DFT results

## Zr4Co7Ge6 (Im-3m), +0.5% uniaxial strain along [001]
LDA results
density of states N(E) averaged over approximately EF ± 0.4 eV: 0.558 states/eV per atom